Relaxed structures from a DFT study of these cases:
- a C vacancy with added H near the interface of nitrided SiO2 on the polar faces of 4H-SiC
- a C vacancy near the interface of nitrided SiO2 on the polar faces of 4H-SiC

They can include metastable forms and reference structures, such as a clean host or a free molecule. Learned potentials proposed many of the starting structures, and made any amorphous part.

A periodic cell (C82H4N13O62Si122, charge +2, net moment 1 μB), relaxed in HSE06:
283
Lattice="11.0972 0 0 -0.4268 11.089 0 -0.4669 -0.38 26.8402" pbc="T T T"
C 7.996 0.703 0.558
C 2.037 2.063 0.73
C 3.294 7.293 0.699
C 0.211 7.946 0.69
C 10.137 2.941 0.818
C 6.345 6.518 0.759
N 5.015 1.381 0.949
C 1.222 5.06 0.886
N 8.382 8.788 0.908
N 5.414 9.57 0.89
N 10.552 10.972 0.921
N 7.104 3.611 0.996
N 4.202 4.287 0.999
N 9.256 5.825 1.034
N 2.458 10.251 0.965
Si 9.737 1.137 1.316
Si 5.034 7.855 1.286
Si 1.998 8.551 1.335
Si 10.054 9.289 1.302
Si 7.113 10.011 1.259
Si 1.585 0.327 1.365
Si 6.692 1.906 1.358
Si 3.766 2.592 1.371
Si 0.772 3.332 1.435
Si 8.784 4.138 1.444
Si 5.851 4.781 1.446
Si 2.954 5.519 1.435
Si 8.054 7.079 1.411
Si 4.148 10.761 1.37
Si -0.153 6.25 1.477
C 9.693 1.135 3.228
C 5.002 7.774 3.208
C 1.999 8.499 3.24
C 10.134 9.239 3.222
C 7.14 10.03 3.194
C 1.586 0.381 3.263
C 6.72 1.862 3.254
C 3.721 2.595 3.274
C 0.754 3.336 3.31
C 8.84 4.09 3.317
C 5.864 4.831 3.318
C 2.89 5.567 3.31
C -0.113 6.289 3.336
C 7.986 7.059 3.292
C 4.152 10.736 3.264
Si 8.848 10.488 3.843
Si 6.292 0.145 3.866
Si 3.295 0.875 3.885
Si 0.308 1.607 3.885
Si 8.418 2.356 3.89
Si 5.435 3.092 3.899
Si 2.461 3.832 3.916
Si 10.556 4.562 3.927
Si 7.565 5.331 3.924
Si 4.591 6.065 3.906
Si 1.598 6.788 3.906
Si 9.696 7.54 3.907
Si 6.706 8.3 3.857
Si 3.719 9.005 3.853
Si 0.728 9.74 3.867
C 6.301 0.145 5.771
C 3.3 0.877 5.79
C 0.31 1.61 5.79
C 8.425 2.354 5.79
C 5.439 3.095 5.797
C 2.454 3.838 5.809
C 10.559 4.57 5.816
C 7.564 5.326 5.812
C 4.586 6.065 5.801
C 1.595 6.792 5.809
C 9.695 7.539 5.803
C 6.702 8.285 5.775
C 3.722 9.006 5.772
C 0.734 9.738 5.778
C 8.849 10.482 5.758
Si 1.59 0.372 6.37
Si 9.698 1.111 6.387
Si 6.721 1.867 6.401
Si 3.734 2.607 6.403
Si 0.745 3.337 6.409
Si 8.841 4.088 6.401
Si 5.859 4.826 6.414
Si 2.885 5.566 6.411
Si -0.123 6.306 6.405
Si 7.984 7.051 6.411
Si 5.004 7.783 6.404
Si 2.017 8.516 6.387
Si 10.123 9.259 6.402
Si 7.144 10 6.389
Si 4.17 10.737 6.353
C 1.597 0.362 8.294
C 9.703 1.104 8.277
C 6.722 1.871 8.3
C 3.734 2.607 8.298
C 0.745 3.332 8.308
C 8.835 4.093 8.282
C 5.849 4.824 8.313
C 2.88 5.57 8.304
C -0.125 6.313 8.294
C 7.983 7.047 8.315
C 4.996 7.78 8.31
C 2.015 8.515 8.33
C 10.127 9.263 8.312
C 7.144 9.998 8.294
C 4.199 10.745 8.265
Si 2.502 10.249 8.748
Si -0.116 -0.108 8.933
Si 7.995 0.633 8.92
Si 5.018 1.389 8.904
Si 2.043 2.075 8.893
Si 10.094 2.84 8.862
Si 7.138 3.603 8.925
Si 4.147 4.335 8.943
Si 1.166 5.095 8.888
Si 9.269 5.808 8.927
Si 6.275 6.546 8.938
Si 3.295 7.284 8.944
Si 0.289 8.025 8.937
Si 8.416 8.77 8.93
Si 5.449 9.491 8.91
C 10.072 2.834 10.716
C -0.145 -0.101 10.848
C 7.972 0.637 10.824
C 4.988 1.389 10.807
C 2.047 2.009 10.77
C 7.13 3.608 10.825
C 1.157 5.098 10.758
C 9.258 5.804 10.835
C 6.256 6.548 10.84
C 8.403 8.775 10.83
C 5.421 9.472 10.818
C 4.131 4.335 10.859
C 3.258 7.314 10.865
C 0.252 8.023 10.855
Si 0.712 3.322 11.153
Si 9.673 1.159 11.446
Si 6.709 1.894 11.437
Si 8.853 4.067 11.442
Si 7.973 7.046 11.441
H 1.891 10.201 11.373
Si 4.309 10.779 11.449
Si 3.691 2.605 11.476
Si 5.854 4.825 11.485
Si 2.824 5.527 11.51
Si -0.148 6.247 11.505
Si 4.983 7.751 11.507
Si 10.082 9.279 11.496
Si 7.133 10.005 11.453
Si 1.423 0.464 11.643
Si 1.884 8.318 11.591
C 0.712 3.32 12.878
C 9.698 1.174 13.341
C 6.657 1.89 13.298
C 7.977 7.061 13.301
C 7.081 10.011 13.33
C 4.078 10.707 13.294
C 3.666 2.616 13.371
C 8.882 4.049 13.357
C 5.887 4.833 13.394
C 2.803 5.503 13.436
C -0.149 6.251 13.448
C 4.947 7.723 13.416
C 1.932 8.48 13.4
C 10.084 9.313 13.394
C 1.541 0.428 13.554
Si 6.238 0.173 13.936
Si 0.308 1.862 13.94
Si 8.377 2.361 13.935
Si 2.186 3.735 13.896
Si -0.401 4.386 13.906
Si 7.646 5.334 13.933
Si 3.662 8.972 13.929
Si 3.304 0.904 14.006
Si 5.402 3.134 14.003
Si 9.649 7.581 13.976
Si 6.682 8.266 13.977
Si 8.771 10.558 13.956
Si 4.537 5.955 14.071
Si 1.538 6.704 14.129
Si 0.671 9.739 14.112
C 0.707 3.32 15.198
O 7.95 5.455 15.535
H 6.69 8.275 15.454
O 3.446 8.964 15.538
O 3.625 0.956 15.61
O 8.353 2.183 15.564
O 8.513 10.736 15.578
N 6.263 0.408 15.665
O 4.53 5.667 15.697
N 9.483 7.779 15.677
N 5.351 3.104 15.751
N 0.71 9.419 15.829
N 1.62 6.795 15.879
Si 7.884 0.748 16.201
Si 5.03 1.469 16.297
H 0.69 3.298 16.285
Si 2.111 8.441 16.315
Si 8.973 6.32 16.447
O 10.351 5.449 16.689
Si 10.449 8.774 16.722
Si 5.001 4.496 16.755
Si 0.593 6.253 17.206
O 6.118 5.183 17.705
O 0.016 7.683 17.725
O 7.854 0.858 17.768
O 3.913 3.924 17.842
O 8.205 6.775 17.754
O 2.582 8.433 17.825
O 9.756 9.702 17.833
O 4.876 1.512 17.9
Si 6.865 6.349 18.546
O 1.145 5.652 18.616
O 5.946 7.669 18.71
O 0.267 0.657 18.824
Si 3.977 2.58 18.769
O 2.495 1.983 18.948
Si 10 10.483 19.232
Si 7.592 0.376 19.286
O 6.005 10.331 19.324
Si 2.452 8.856 19.372
O 2.053 10.419 19.369
Si 1.705 0.74 19.572
O 8.98 -0.247 19.768
Si 5.519 8.832 19.76
O 7.439 5.8 19.936
Si 0.673 6.368 20.047
O 3.928 8.768 19.996
O 7.394 1.726 20.135
O 10.137 6.196 20.122
O 1.409 7.833 20.081
O 4.605 2.776 20.226
O -0.39 9.832 20.57
Si 8.802 5.5 20.762
O 8.917 3.874 20.854
O 1.411 0.875 21.167
O 6.204 8.456 21.16
Si 7.902 2.701 21.339
O 1.192 5.66 21.406
Si 5.118 2.609 21.751
Si 0.203 10.694 21.839
O 6.533 3.386 21.886
O 5.437 1.076 22.18
O 8.571 6.109 22.227
O 7.617 10.408 22.157
O 8.622 1.83 22.499
Si 6.615 9.203 22.515
O 10.523 0.074 22.779
O 3.98 3.123 22.756
O 1.256 9.93 22.803
Si 8.964 0.329 23.002
Si 1.297 5.776 23.011
O 5.339 9.819 23.28
O 7.35 8.149 23.444
O 1.833 4.366 23.55
Si 7.735 6.598 23.498
O 2.35 6.911 23.46
Si 5.287 0.239 23.556
O 6.401 5.702 23.686
O -0.089 6.12 23.754
O 3.728 0.211 23.89
Si 3.188 3.664 24.041
Si 2.034 10.359 24.165
O 8.614 0.015 24.568
O 4.587 7.318 24.711
O 6.138 0.875 24.802
O 4.198 4.683 24.787
Si 5.294 5.863 24.837
O 8.642 6.529 24.815
Si 2.992 7.524 24.798
O 2.551 9.051 24.935
O 1.515 0.136 25.143
O 2.656 2.542 25.082
Si 10.129 6.05 25.106
O -0.043 2.168 25.233
O 8.282 2.366 25.371
Si 7.605 0.87 25.514
O 9.988 4.475 25.497
Si 1.435 1.659 25.685
Si 9.743 2.915 25.834
O 2.538 6.715 26.143
O -0.294 7.139 26.145
O 6.115 5.863 26.226
H 0.792 4.686 26.637

A periodic cell (C82H4N13O62Si122, charge +1), relaxed in HSE06:
283
Lattice="11.0972 0 0 -0.4268 11.089 0 -0.4669 -0.38 26.8402" pbc="T T T"
C 7.992 0.695 0.553
C 2.034 2.055 0.726
C 3.292 7.284 0.696
C 0.208 7.939 0.687
C 10.134 2.933 0.815
C 6.343 6.511 0.759
N 5.013 1.373 0.939
C 1.22 5.053 0.877
N 8.378 8.778 0.901
N 5.412 9.559 0.881
N 10.547 10.963 0.912
N 7.102 3.604 0.989
N 4.202 4.279 0.989
N 9.251 5.816 1.027
N 2.455 10.243 0.955
Si 9.732 1.127 1.315
Si 5.033 7.846 1.288
Si 1.996 8.543 1.333
Si 10.049 9.28 1.301
Si 7.11 9.999 1.259
Si 1.581 0.318 1.362
Si 6.688 1.899 1.357
Si 3.766 2.584 1.369
Si 0.77 3.327 1.433
Si 8.781 4.129 1.445
Si 5.848 4.772 1.447
Si 2.953 5.509 1.431
Si 8.051 7.069 1.413
Si 4.145 10.752 1.366
Si -0.158 6.242 1.474
C 9.685 1.126 3.22
C 6.717 1.854 3.247
C 5 7.764 3.203
C 1.995 8.487 3.229
C 10.128 9.23 3.214
C 7.138 10.02 3.187
C 1.581 0.374 3.252
C 3.72 2.588 3.265
C 0.751 3.331 3.3
C 8.836 4.081 3.315
C 5.862 4.822 3.315
C 2.89 5.555 3.3
C -0.119 6.279 3.326
C 7.983 7.05 3.291
C 4.15 10.727 3.252
Si 3.716 8.996 3.848
Si 8.844 10.479 3.845
Si 6.292 0.136 3.863
Si 3.292 0.867 3.877
Si 0.299 1.603 3.874
Si 8.412 2.346 3.894
Si 5.432 3.083 3.901
Si 2.459 3.822 3.915
Si 10.552 4.554 3.928
Si 7.562 5.322 3.929
Si 4.588 6.056 3.907
Si 1.594 6.772 3.897
Si 9.693 7.531 3.908
Si 6.703 8.292 3.861
Si 0.723 9.73 3.86
C 6.302 0.137 5.756
C 3.297 0.87 5.77
C 0.294 1.61 5.763
C 8.418 2.345 5.793
C 5.437 3.086 5.796
C 2.453 3.826 5.805
C 10.554 4.561 5.814
C 7.562 5.318 5.813
C 4.584 6.056 5.8
C 1.589 6.768 5.782
C 9.692 7.53 5.8
C 6.699 8.277 5.775
C 3.718 8.995 5.754
C 0.728 9.728 5.757
C 8.843 10.472 5.758
Si 1.573 0.376 6.341
Si 4.173 10.73 6.341
Si 9.695 1.101 6.391
Si 6.714 1.853 6.41
Si 3.732 2.592 6.405
Si 0.741 3.327 6.407
Si 8.838 4.077 6.408
Si 5.856 4.817 6.421
Si 2.88 5.556 6.411
Si -0.124 6.296 6.407
Si 7.982 7.044 6.418
Si 4.998 7.779 6.408
Si 2.008 8.488 6.363
Si 10.123 9.251 6.404
Si 7.136 9.992 6.398
C 1.574 0.375 8.212
C 4.187 10.735 8.216
C 9.702 1.091 8.282
C 6.711 1.854 8.313
C 3.736 2.594 8.297
C 0.746 3.323 8.303
C 8.832 4.082 8.288
C 5.849 4.816 8.317
C 2.88 5.56 8.302
C -0.126 6.305 8.295
C 7.983 7.041 8.318
C 4.991 7.776 8.312
C 2.003 8.482 8.251
C 10.126 9.255 8.311
C 7.129 9.989 8.306
Si 2.46 10.233 8.673
Si -0.091 -0.117 8.927
Si 7.995 0.621 8.931
Si 4.998 1.351 8.918
Si 2.043 2.052 8.884
Si 10.098 2.828 8.865
Si 7.133 3.587 8.934
Si 4.145 4.322 8.948
Si 1.167 5.085 8.89
Si 9.272 5.801 8.931
Si 6.271 6.544 8.943
Si 3.282 7.288 8.94
Si 0.306 8.024 8.934
Si 8.414 8.768 8.938
Si 5.411 9.498 8.924
H 2.531 10.252 10.123
C 10.089 2.821 10.718
C 7.999 0.623 10.835
C 4.963 1.334 10.837
C 2.066 1.992 10.766
C 7.13 3.586 10.833
C 1.167 5.087 10.757
C 9.275 5.801 10.838
C 6.264 6.547 10.845
C 8.4 8.78 10.84
C 5.347 9.496 10.85
C -0.05 -0.124 10.854
C 4.138 4.331 10.866
C 3.256 7.321 10.868
C 0.296 8.039 10.863
Si 0.735 3.3 11.152
Si 9.73 1.135 11.447
Si 6.705 1.859 11.449
Si 8.866 4.055 11.439
Si 7.985 7.044 11.442
Si 3.7 2.595 11.481
Si 5.861 4.818 11.486
Si 2.829 5.542 11.506
Si -0.116 6.26 11.5
Si 4.975 7.751 11.508
Si 10.11 9.276 11.493
Si 7.104 10.006 11.466
Si 1.946 8.441 11.624
Si 4.162 10.748 11.587
Si 1.593 0.38 11.667
C 0.737 3.31 12.877
C 9.728 1.163 13.341
C 6.679 1.876 13.317
C 7.996 7.053 13.305
C 7.101 10.005 13.35
C 3.684 2.602 13.392
C 8.901 4.043 13.354
C 5.903 4.825 13.397
C 2.819 5.498 13.439
C -0.129 6.246 13.448
C 4.962 7.717 13.427
C 10.112 9.306 13.403
C 4.133 10.706 13.435
C 1.958 8.466 13.456
C 1.575 0.419 13.603
Si 0.341 1.849 13.936
Si 8.406 2.352 13.929
Si 2.205 3.731 13.897
Si -0.379 4.378 13.896
Si 7.663 5.325 13.929
Si 6.269 0.164 13.987
Si 5.423 3.126 14.008
Si 9.671 7.573 13.975
Si 6.699 8.256 13.98
Si 3.686 8.962 13.99
Si 8.8 10.549 13.957
Si 3.331 0.898 14.078
Si 4.551 5.95 14.068
Si 1.555 6.699 14.137
Si 0.701 9.731 14.14
C 0.721 3.32 15.195
O 7.958 5.443 15.537
H 6.71 8.256 15.459
O 8.404 2.189 15.565
O 3.483 8.909 15.603
O 8.554 10.738 15.586
N 6.317 0.422 15.716
O 3.655 0.984 15.685
O 4.544 5.667 15.701
N 9.505 7.761 15.683
N 5.388 3.11 15.763
N 1.62 6.761 15.9
N 0.731 9.399 15.863
Si 7.941 0.761 16.214
Si 5.082 1.482 16.329
H 0.699 3.303 16.282
Si 2.122 8.401 16.336
Si 8.983 6.305 16.446
O 10.348 5.425 16.716
Si -0.633 8.752 16.735
Si 5.013 4.497 16.752
Si 0.594 6.229 17.218
O 6.121 5.18 17.72
O 0.014 7.657 17.75
O 7.936 0.876 17.787
O 3.919 3.925 17.841
O 8.214 6.767 17.754
O 9.761 9.678 17.849
O 4.942 1.538 17.938
O 2.579 8.384 17.856
Si 6.874 6.348 18.543
O 1.149 5.633 18.635
O 5.959 7.672 18.705
O 0.29 0.639 18.823
Si 4.001 2.589 18.775
O 2.529 1.962 18.951
Si 10.015 10.47 19.235
Si 7.625 0.38 19.288
O 6.036 10.334 19.313
Si 2.467 8.836 19.389
O 2.07 10.4 19.38
Si 1.728 0.725 19.569
O 9.006 -0.246 19.794
Si 5.54 8.838 19.751
O 7.445 5.803 19.94
O 3.952 8.772 20.003
O 7.406 1.722 20.148
O 10.142 6.2 20.137
Si 0.68 6.358 20.055
O 1.43 7.817 20.115
O 4.607 2.808 20.241
O -0.373 9.818 20.573
Si 8.805 5.502 20.765
O 8.921 3.876 20.863
O 6.232 8.459 21.149
O 1.424 0.867 21.164
Si 7.913 2.699 21.349
O 1.191 5.637 21.413
Si 5.124 2.614 21.758
Si 0.215 10.687 21.837
O 6.544 3.38 21.903
O 5.433 1.075 22.173
O 8.569 6.11 22.231
O 7.622 10.411 22.169
O 8.639 1.83 22.507
Si 6.621 9.203 22.512
O 10.535 0.069 22.777
O 3.988 3.122 22.769
O 1.266 9.924 22.803
Si 8.978 0.328 23.009
Si 1.294 5.767 23.015
O 5.334 9.813 23.261
O 7.346 8.148 23.448
Si 5.29 0.234 23.547
Si 7.732 6.596 23.501
O 2.343 6.908 23.458
O 1.835 4.361 23.562
O 6.399 5.699 23.684
O -0.094 6.111 23.753
O 3.733 0.209 23.891
Si 3.19 3.659 24.052
Si 2.039 10.356 24.166
O 8.63 0.011 24.575
O 4.585 7.313 24.697
O 6.149 0.863 24.789
O 4.199 4.68 24.794
Si 5.294 5.861 24.838
O 8.639 6.526 24.816
Si 2.991 7.519 24.795
O 2.557 9.048 24.932
O 1.515 0.133 25.136
O 2.656 2.533 25.083
Si 10.125 6.043 25.108
O -0.044 2.164 25.228
O 8.28 2.359 25.366
Si 7.61 0.86 25.517
O 9.982 4.466 25.489
Si 1.432 1.653 25.688
Si 9.741 2.907 25.835
O 2.54 6.708 26.136
O -0.294 7.133 26.139
O 6.116 5.867 26.223
H 0.792 4.681 26.628

A periodic cell (C82H4N13O62Si122, charge +1), relaxed in HSE06:
283
Lattice="11.0972 0 0 -0.4268 11.089 0 -0.4669 -0.38 26.8402" pbc="T T T"
C 8.009 0.709 0.561
C 2.05 2.068 0.734
C 3.307 7.299 0.706
C 0.224 7.952 0.697
C 10.15 2.946 0.822
C 6.357 6.526 0.764
C 1.235 5.066 0.892
N 8.398 8.794 0.911
N 5.427 9.575 0.892
N 10.566 10.977 0.924
N 5.028 1.388 0.951
N 7.118 3.62 0.996
N 4.215 4.295 1.002
N 9.272 5.832 1.036
N 2.472 10.257 0.967
Si 9.752 1.142 1.325
Si 5.047 7.863 1.298
Si 2.012 8.558 1.347
Si 10.069 9.294 1.313
Si 7.127 10.016 1.268
Si 1.599 0.332 1.377
Si 6.705 1.914 1.364
Si 3.78 2.599 1.381
Si 0.786 3.338 1.445
Si 2.966 5.526 1.445
Si 8.069 7.085 1.417
Si 4.161 10.768 1.38
Si 8.799 4.145 1.451
Si 5.864 4.788 1.454
Si -0.138 6.258 1.489
C 9.71 1.142 3.232
C 5.014 7.782 3.214
C 2.014 8.507 3.246
C 10.152 9.246 3.229
C 7.156 10.036 3.195
C 1.602 0.386 3.269
C 6.737 1.87 3.254
C 3.734 2.603 3.278
C 0.768 3.341 3.315
C 8.856 4.098 3.32
C 5.878 4.838 3.32
C 2.902 5.576 3.316
C -0.096 6.297 3.344
C 8.001 7.066 3.295
C 4.167 10.744 3.267
Si 6.308 0.152 3.873
Si 3.309 0.88 3.899
Si 0.327 1.611 3.901
Si 8.435 2.362 3.896
Si 5.449 3.099 3.905
Si 2.475 3.841 3.925
Si 10.572 4.569 3.937
Si 7.579 5.338 3.931
Si 4.604 6.072 3.914
Si 1.614 6.802 3.926
Si 9.711 7.547 3.917
Si 6.72 8.307 3.865
Si 3.732 9.014 3.869
Si 0.747 9.748 3.886
Si 8.865 10.494 3.851
C 6.32 0.153 5.764
C 3.317 0.884 5.795
C 0.334 1.611 5.803
C 8.445 2.362 5.789
C 5.454 3.102 5.797
C 2.467 3.849 5.813
C 10.576 4.578 5.821
C 7.578 5.333 5.814
C 4.599 6.072 5.803
C 1.612 6.813 5.825
C 9.709 7.546 5.808
C 6.716 8.291 5.776
C 3.737 9.017 5.779
C 0.753 9.746 5.792
C 8.868 10.487 5.759
Si 1.62 0.37 6.416
Si 9.719 1.116 6.393
Si 6.74 1.873 6.4
Si 3.746 2.613 6.409
Si 0.761 3.341 6.42
Si 8.857 4.095 6.406
Si 5.871 4.833 6.42
Si 2.896 5.578 6.423
Si -0.105 6.316 6.417
Si 7.997 7.058 6.418
Si 5.014 7.791 6.411
Si 2.039 8.541 6.439
Si 10.143 9.266 6.414
Si 7.161 10.008 6.39
Si 4.19 10.747 6.372
C 4.237 10.76 8.244
C 1.638 0.354 8.326
C 9.721 1.107 8.276
C 6.746 1.884 8.29
C 3.743 2.618 8.295
C 0.757 3.339 8.314
C 8.849 4.102 8.282
C 5.859 4.83 8.312
C 2.89 5.581 8.312
C -0.111 6.324 8.301
C 7.994 7.052 8.316
C 5.006 7.783 8.307
C 10.145 9.268 8.318
C 7.168 10.002 8.285
C 2.044 8.555 8.371
Si -0.087 -0.103 8.938
Si 8.008 0.637 8.916
Si 5.04 1.401 8.893
Si 2.053 2.072 8.901
Si 10.104 2.844 8.863
Si 7.149 3.61 8.925
Si 4.153 4.341 8.946
Si 1.176 5.102 8.895
Si 9.281 5.816 8.931
Si 6.28 6.553 8.939
Si 8.432 8.776 8.932
Si 5.47 9.498 8.9
Si 3.299 7.301 8.961
Si 0.316 8.038 8.953
Si 2.599 10.289 8.974
C 10.069 2.832 10.715
C -0.16 -0.104 10.848
C 7.967 0.637 10.815
C 4.995 1.4 10.783
C 2.044 1.996 10.778
C 7.127 3.608 10.82
C 1.154 5.094 10.764
C 9.25 5.798 10.837
C 6.248 6.549 10.838
C 8.394 8.775 10.828
C 5.423 9.476 10.796
C 4.125 4.341 10.858
C 3.242 7.329 10.88
C 0.23 8.002 10.865
Si 0.711 3.316 11.154
Si 4.119 10.732 11.253
Si 9.659 1.155 11.439
Si 6.686 1.885 11.416
Si 8.844 4.063 11.438
Si 7.965 7.047 11.437
Si 7.103 10.003 11.432
Si 3.698 2.597 11.461
Si 5.85 4.825 11.478
Si 2.82 5.539 11.512
Si -0.158 6.243 11.505
Si 4.974 7.769 11.494
Si 10.069 9.271 11.492
H 1.671 10.044 11.547
Si 1.4 0.447 11.649
Si 1.853 8.354 11.609
C 0.697 3.312 12.879
C 4.028 10.692 13.213
C 9.68 1.168 13.337
C 6.636 1.883 13.278
C 7.964 7.056 13.3
C 7.06 10.007 13.31
C 3.653 2.608 13.359
C 8.867 4.04 13.355
C 5.876 4.829 13.39
C 2.793 5.493 13.441
C 4.933 7.723 13.411
C 1.906 8.446 13.43
C 10.067 9.306 13.395
C -0.164 6.239 13.454
C 1.515 0.423 13.556
Si 6.184 0.156 13.872
Si 0.29 1.854 13.939
Si 8.351 2.349 13.92
Si 2.176 3.723 13.889
Si -0.417 4.376 13.903
Si 7.634 5.328 13.926
Si 3.638 8.977 13.908
Si 8.745 10.55 13.941
Si 3.289 0.883 13.969
Si 5.386 3.124 13.984
Si 9.636 7.573 13.972
Si 6.664 8.267 13.964
Si 4.527 5.955 14.062
Si 1.525 6.692 14.134
Si 0.656 9.728 14.113
C 0.691 3.312 15.196
H 6.685 8.277 15.442
O 7.941 5.446 15.533
O 3.439 8.969 15.53
N 6.224 0.389 15.62
O 3.601 0.942 15.581
O 8.319 2.166 15.551
O 8.485 10.72 15.566
N 5.333 3.092 15.738
O 4.53 5.666 15.695
N 9.478 7.767 15.678
N 0.697 9.415 15.837
N 1.609 6.785 15.889
Si 7.84 0.726 16.165
Si 5.005 1.45 16.263
H 0.672 3.29 16.283
Si 2.105 8.437 16.3
Si 8.964 6.309 16.443
Si 4.994 4.484 16.739
O 10.338 5.439 16.705
Si 10.441 8.762 16.721
Si 0.583 6.248 17.208
O 7.807 0.832 17.738
O 6.108 5.166 17.706
O -0.001 7.674 17.736
O 3.908 3.916 17.835
O 8.192 6.764 17.752
O 2.57 8.433 17.818
O 9.74 9.689 17.834
O 4.851 1.491 17.873
Si 6.853 6.335 18.538
O 1.138 5.648 18.622
Si 3.968 2.564 18.745
O 5.934 7.655 18.714
O 0.257 0.65 18.813
O 2.481 1.98 18.934
Si 9.985 10.48 19.222
Si 7.573 0.369 19.261
O 5.992 10.319 19.33
Si 2.44 8.852 19.362
O 2.045 10.417 19.373
Si 1.695 0.737 19.56
O 8.967 -0.234 19.752
Si 5.505 8.82 19.76
O 7.429 5.796 19.936
Si 0.663 6.369 20.044
O 3.915 8.759 19.993
O 7.377 1.724 20.11
O 10.128 6.194 20.125
O 1.397 7.835 20.081
O 4.593 2.745 20.211
O -0.409 9.838 20.57
O 8.908 3.865 20.839
Si 8.793 5.492 20.756
O 1.399 0.881 21.155
O 6.185 8.448 21.165
Si 7.888 2.694 21.316
O 1.183 5.665 21.407
Si 5.109 2.601 21.735
Si 0.194 10.702 21.833
O 6.521 3.385 21.861
O 7.628 10.389 22.147
O 5.442 1.075 22.181
O 8.569 6.09 22.228
O 8.601 1.821 22.479
Si 6.616 9.196 22.513
O 3.976 3.121 22.743
O 10.52 0.088 22.777
O 1.251 9.943 22.798
Si 8.957 0.327 22.992
Si 1.295 5.778 23.011
O 5.354 9.825 23.29
O 7.351 8.137 23.437
O 1.835 4.366 23.544
Si 7.739 6.588 23.5
O 2.349 6.911 23.461
Si 5.295 0.243 23.561
O 6.407 5.691 23.692
O -0.088 6.123 23.759
O 3.733 0.211 23.885
Si 3.189 3.663 24.034
Si 2.035 10.364 24.16
O 8.605 0.014 24.558
O 4.591 7.317 24.691
O 6.142 0.885 24.806
O 4.201 4.682 24.777
Si 5.296 5.863 24.838
O 8.648 6.53 24.815
Si 2.996 7.525 24.796
O 2.554 9.053 24.922
O 1.522 0.141 25.142
O 2.662 2.541 25.074
Si 10.135 6.053 25.116
O -0.032 2.172 25.236
O 8.297 2.365 25.369
Si 7.612 0.873 25.519
O 9.996 4.476 25.498
Si 1.444 1.661 25.693
Si 9.755 2.916 25.843
O 2.554 6.723 26.146
O -0.286 7.144 26.149
O 6.112 5.873 26.227
H 0.804 4.691 26.643
